triclinic Hg3Ge3Si5O17 (space group #1)
functional: r2SCAN with independent particles and HSE06's gap, where absorption reaches 1 per μm
remark: by direct transitions alone, 0.10 eV above the indirect gap
photon energy at which absorption reaches 1 per μm: 3.21 eV

trigonal Tl2TeO3 (space group #143)
functional: r²SCAN
formation energy: -0.93 eV per atom

Ge3As2S3 (space group Pmn21)
functional: r2SCAN+rVV10
density-of-states mass of the electrons: 0.50 mₑ
electron mass in the lightest direction: 0.16 mₑ
electron mass in the heaviest direction: 1.03 mₑ
electrons' distance to the next band at their edge: 1.26 eV
density-of-states mass of the holes: 0.75 mₑ
hole mass in the lightest direction: 0.13 mₑ

rhombohedral Ge2Sb2Te5 (space group #166)
functional: r2SCAN+rVV10
volume: 30.2 Å³ per atom

tetragonal lithium gold iodide Li2AuI3 (space group #111)
functional: r2SCAN+rVV10
volume: 32.5 Å³ per atom

La4O4TeS (space group P4/mmm)
functional: r2SCAN+rVV10
calculated band gap: 2.39 eV

insizwaite (PtBi2)
functional: r2SCAN+rVV10, from the optical spectrum
plasma energy of the free electrons: 3.34 eV

Mg2WRe2O12 (space group Pbcn)
functional: r²SCAN
formation energy: -2.23 eV per atom

hexagonal thorium silver silicide Th2AgSi3 (space group #187)
functional: GGA-PBEsol
resistivity at 300 K: 15.6 μΩ cm

Tl2Hg(SeO3)2 (space group R-3m)
functional: HSE
calculated least direct gap: 3.38 eV

tetragonal lithium rhodium silicide LiRh2Si2 (space group #139)
functional: r²SCAN
density: 5.78 g/cm³
energy above competing phases: 35 meV/atom
cohesive energy: 5.10 eV/atom
states at Fermi level: 0.42 per eV per atom

cubic TiCu4Au intermetallic (space group #216)
functional: r²SCAN
energy above competing phases: 4 meV/atom
states at Fermi level: 0.78 per eV per atom